First-principles data

When W3MoSe3Te5 [#6] (+1.6% [010] uniaxial strain, lateral dimensions fixed) is calculated with r2SCAN+D3(BJ), the calculated band-gap energy is 0.0 eV.
When Mg2Cd2SSeTe2 [#25] (+1% biaxial strain parallel to (001), zero out-of-plane strain) is calculated with DFT (PBEsol), the electron effective mass m* is 0.13 m₀.
We ran r2SCAN meta-GGA on TiNbMo4 [#10] and found that its minimum distance from Ti to its nearest neighbors is 2.724 Å and its distance from Ti to its farthest first-shell neighbor is 3.150 Å.
We ran DFT (PBE) on Si2CGe [#156] (+1% biaxial strain parallel to (0001), zero out-of-plane strain) and found that its average DOS within approximately ±0.4 eV of the Fermi level is 0.219 states/eV per atom.
We ran optB88-vdW on V3PdZn8 [#123] (remark: not the ground state; doubtful: it includes the strain energy of another functional's geometry) and found that its enthalpy of formation is -0.1 eV/atom.
We ran DFT (PBEsol) on Mg2ScNbO6 [#123] and found that its mean atomic volume is 12 Å³ per atom.
We ran DFT (PBE) on a two-dimensional (2D) nanosheet of HfSe2 (remark: without LO-TO splitting) and found that its highest-frequency Γ mode without LO–TO splitting is 221 cm⁻¹.
We ran DFT (PBEsol) on Ni3Sn2Bi2 [#8] (-3% (010) biaxial strain) and found that its cell length a is 12.06 Å, its lattice parameter b is 4.231 Å, its length of lattice vector c is 5.215 Å, its mass density is 10.75 g/cm3, its average nearest-neighbour interatomic distance is 2.591 Å and its minimum distance from Bi to its nearest neighbors is 2.574 Å.
When K4Li2AsP [#38] (+1.5% (001) biaxial strain) is calculated with DFT (PBE), the mean atomic volume is 30 Å³ per atom.
We ran SevenNet-0 (machine-learned potential) on Au3Cu5Sn8 [#164] and found that its lowest zone-centre optic mode frequency (negative when imaginary) is 22.66 cm⁻¹.
When KLuSn2O6 [#123] is calculated with MACE-MPA-0 (machine-learned potential), the C44 is 69.85 GPa.
We ran DFT (PBEsol) on HfZr3Se8 [Cmmm] and found that its enthalpy of formation is -1.0 eV/atom.
We ran DFT (PBEsol) on Na3Ag3O2I2 [P-4m2] (+1% biaxial strain in the (001) plane) and found that its cell length a is 4.682 Å, its length of lattice vector c is 8.903 Å, its mass density is 5.772 g/cm3, its average nearest-neighbour interatomic distance is 2.454 Å, its minimum distance from Ag to its nearest neighbors is 2.169 Å and its distance from Ag to its farthest first-shell neighbor is 2.348 Å.
We ran DFT (PBE) on Ga4AlPSb4 [#8] and found that its cell length a is 14.23 Å, its lattice parameter b is 4.301 Å, its length of lattice vector c is 10.53 Å, its mass density is 4.881 g/cm3, its average nearest-neighbour interatomic distance is 2.574 Å and its cell angle beta (conventional cell) is 119.5 degrees.
We ran DFT (PBE) on WMo6 [#69] (+2.25% (001) biaxial strain) and found that its average DOS within approximately ±0.2 eV of the Fermi level is 0.567 states/eV per atom.
We ran PBE+D3(BJ) on HfS3 [#11] and found that its minimum distance from Hf to its nearest neighbors is 2.578 Å and its distance from Hf to its farthest first-shell neighbor is 2.679 Å.
We ran TPSS on rutile-type ZrO2 (remark: doubtful: it includes the strain energy of another functional's geometry) and found that its enthalpy of formation is -3.4 eV/atom. Experiment gives ZrO2 (phase not stated) a formation enthalpy of -1101 kJ/mol (298 K).
We ran DFT (PBEsol) on SiZr2SnO8 [Amm2] (remark: doubtful) and found that its directionally averaged hole effective mass (harmonic mean) is 2.232 m₀.
When Ga4As3P [#8] (-2% (001) biaxial strain) is calculated with DFT-LDA, the electron effective mass m* is 0.13 m₀. When GaP0.25As0.75 (alloy, F-43m) is measured, the electron mass is 0.15 m_e (5.7e+18 carriers per cm³, 300 K, n-type, reflectivity and Faraday rotation).
When InAl3As4 [P-43m] (+2.25% uniaxial strain along [001]) is calculated with RPBE, the directionally averaged hole effective mass (harmonic mean) is 0.187 m₀.
When InGaS2 [#123] is calculated with PET-OMAD-S (machine-learned potential), the lowest zone-centre optic mode frequency (negative when imaginary) is 62.09 cm⁻¹.
When MnNbS4 [Amm2] (+0.8% biaxial strain in the (100) plane) is calculated with rev-vdW-DF2, the total magnetic moment per atom is 0.0 Bohr magnetons per atom.
We ran DFT (PBE) on FeIrP [#38] and found that its average DOS within approximately ±0.2 eV of the Fermi level is 0.394 states/eV per atom, its spin polarization near the Fermi level is -59.58 % and its maximum local spin moment is 2.353 μB.
When a two-dimensional (2D) nanosheet of W2S3Se is calculated with DFT (PBE), the calculated Eg^dir is 1.735 eV.